First-principles data

With r2SCAN on r2SCAN+rVV10 geometries, we obtain for a Cl atom (in Cl3MoO; bonded to Mo, and to Mo of the surface; one of 2 alike) of reacted MoOCl4 (split into Cl3MoO (on Mo and O) and Cl (on Mo)) on Mo(110) with one threefold-site O atom per two top-layer Mo atoms (2×1 periodicity) (coverage 0.89 per nm²) (remark: other products may be lower) a ground-state q_Bader(Cl) of -0.55 e, a Cl Bader charge (core-hole state, incl. hole charge) of -0.02 e, a Bader electron gain ΔN of the adsorbate in response to core ionization (overestimates the transferred charge) of 0.67 and a spread of initial-state Cl 2p3/2 binding-energy shifts over like sites (maximum minus minimum) of 0.08 eV.
Calculations on SiH3 adsorbed on Ni-terminated δ-Ni2Si(100) (axes b < a < c) precovered with 1.9 (EtCp) per nm² (1.57 nm² cell) with RPBE//rev-vdW-DF2 (remark: the same calculation in rev-vdW-DF2 missed its lab check on clean surfaces; the clean surface's cell may differ in width) yield a change in adsorbate binding energy from the clean surface (positive = weakened, negative = strengthened) of 1.11 eV.
With HSE06 on r2SCAN geometries, we obtain for an O atom (bonded to 3 In; 3.98 Å from the defect) at an O vacancy holding one H (charge -1; as H on metal; the missing O was bonded to 3 In; nearest metals In at 2.1 Å, In at 2.2 Å, In at 2.3 Å, In at 2.6 Å and In at 3.6 Å) in a-InGaZnO (In:Ga:Zn = 10:1:1) (remark: such values missed their lab check; a learned potential made the glass; it may ionize in a larger cell; metals trap two of the electrons, and in HSE06 such forms are almost never as stable as charge +1) a ¹⁷O C_Q of 5.36 MHz.
With optB88-vdW//rev-vdW-DF2, we obtain for the elementary step CH2* + * → CH* + H* on C54-TiSi2(111) with Si termination (remark: the same calculation in rev-vdW-DF2 missed its lab check) an intrinsic activation energy of the surface step, from the adsorbed reactant of 0.68 eV.
With DFT (PBEsol), we obtain for ZrO2 (polar orthorhombic Pca2₁) doped with Ni on 3.12% of the cation sublattice and charge-balanced by vacancies on 1.56% of O sites (stress-free, one quasi-random Zr31NiO63 cell, uniform polarization reversal through the tetragonal structure) (remark: not checked against measurements; probably an upper bound) a polarisation switching barrier of 39.0 meV per formula unit.
Calculations on C at the coincidence boundary between Mo (110) and Ti (0001) (one solute atom per 1.05 nm², matched at 15:14 surface cells, rotated by 0.4°, Ti strained by 1.4% and -0.6%) with r2SCAN meta-GGA (remark: this method missed its lab check; an idealized interface, with no sites tried inside the Ti; the partner has distorted; the host has moments that may be an artifact) yield a free-surface minus interface segregation energy per solute atom (Rice-Wang, negative = embrittling), with the solute on the Ti fracture surface of 0.66 eV and a change in ideal work of separation per area, solute remaining on the Ti surface of 0.10 J/m².
Calculations on the As_Si-N_i associate in 4H-SiC (P63mc, No. 186) (4H polytype, charge +1, spin 1/2, on the quasi-cubic site of Si, about C1 symmetry, nucleus: C with 4 Si at 1.85 to 1.90 Å, 2.76 Å from the atom with the most spin) with r2SCAN on HSE06 geometries (remark: in a test radical the isotropic part was over 25% off the all-electron value) yield an isotropic ¹³C hyperfine coupling constant of 17.3 MHz and a dipolar ¹³C hyperfine coupling constant T (A∥ = a_iso + 2T) of 2.76 MHz.
With r2SCAN+rVV10, we obtain for vacancy-compensated La-doped Hf0.5Zr0.5O2 in the antipolar Pbca structure, 6.25% La on cation sites, 1.56% V_O on O sites (clamped to the polar phase's (001) plane at 0% biaxial strain, in its own lowest orientation, one quasi-random Hf15Zr15La2O63 cell) (remark: not checked against measurements) an energy relative to the polar orthorhombic Pca2_1 film of -8.6 meV per formula unit.
Calculations on the Au_Si-O_i associate in diamond cubic Si (charge +1, Cs symmetry, local vibrational mode: the highest of 2, an asymmetric Si-O-Si stretch) with PBEsol at r2SCAN's lattice yield a harmonic frequency calculated in the 64-atom host supercell with one k-point of 1038 cm⁻¹.
With rev-vdW-DF2//r2SCAN+rVV10, we obtain for the reaction O-[C5H13O2Si]* + MoO2Cl2 → O-MoOCl2(O[C5H13O2Si])* at a full inhibitor layer of trimethoxy(propyl)silane (bound by Si(nPr)(OMe)3 + H* → SiC5H13O2* + CH4O; 2.5 per nm²) on a-HfO2 (6.7 OH/nm²) (1.19 nm² cell) (remark: not checked against measurements; one patch of a glass that a learned potential made) an energy change of reaction from isolated reactants to adsorbed products of -0.10 eV.
Calculations on the aqueous cleavage of the Si-O bond of Si(OSiH3)(OH)2-OSiH3 (a cluster model of SiO2) by acid hydrolysis with H3O⁺ (3 further explicit waters, etchant at 1 mol/L, a second alternative to the lowest path found, associative path) with DLPNO-CCSD(T)/CBS//B3LYP-D4 plus ωB97M-V/SMD solvation (remark: this method missed its lab check; probably too high, as the hydronium must stay beside the bond) yield a ΔG‡ at 25 °C (maximum rise in G from the reactants or any prior minimum) of 104.1 kJ/mol.
Calculations on the formation of H* and I* from HI* on the Si-terminated IrSi(011) slab (bulk lattice parameters b < a < c) with harmonic transition-state theory on RPBE//rev-vdW-DF2 (remark: the saddle is mainly another motion than the bond's breaking) yield a log10(k_rev/s⁻¹) at 300 °C, per site at unit coverages of 0.4 and a log10 of the fraction of gas-phase collisions with the surface that lead to reaction at 300 °C of -3.7.